DFT results

## Ti4AuAl3 in P4/mmm
SevenNet-l3i5 (machine-learned potential) results
C<sub>44</sub>: 64.29 GPa
VRH Poisson's ratio: 0.344
v<sub>L</sub> (polycrystal): 5.262 km s⁻¹
aggregate shear-wave velocity V<sub>S</sub>: 2.568 km s⁻¹
Debye temperature from elastic constants: 338.0 K

## ordered Cd<sub>0.6</sub>Hg<sub>0.4</sub>S in Imm2
DFT-HSE06 results
volume per atom: 26 Å³/atom

## CoPdGeSi3 in R3m, on the lattice of CoNiGeSi3
DFT-r2SCAN results
D(E) averaged from about 0.2 eV below to about 0.2 eV above E<sub>F</sub>: 0.150 states/eV per atom
Voigt–Reuss–Hill shear modulus: 50.27 GPa
Hill-averaged Young's modulus: 141.2 GPa
C<sub>11</sub>: 322.0 GPa
C<sub>12</sub>: 189.2 GPa
C<sub>13</sub>: 215.6 GPa

## BaCdPCl in R3m
r2SCANh results
computed electronic band gap: 2.1 eV

## ScNi<sub>2</sub>Zn in P4/mmm
DFT-PBEsol results
C<sub>13</sub>: 108.5 GPa
C<sub>33</sub>: 211.9 GPa
C<sub>44</sub>: 62.96 GPa
VRH Poisson's ratio: 0.347

## Ta<sub>3</sub>PdPt<sub>2</sub> in P4/mmm
MACE-MPA-0 (machine-learned potential) results
C<sub>44</sub>: 119.5 GPa
VRH Poisson's ratio: 0.331
v<sub>L</sub> (polycrystal): 4.615 km s⁻¹
aggregate shear-wave velocity V<sub>S</sub>: 2.318 km s⁻¹
Debye temperature from elastic constants: 304.9 K

## Co<sub>5</sub>Cu<sub>2</sub> in Immm
EAM (force field) results
lowest optical phonon frequency at Γ (imaginary shown as negative): 70.19 cm^-1

## Nb<sub>2</sub>VW in P4/mmm
DFT-PBEsol results
Debye temperature from elastic constants: 252.2 K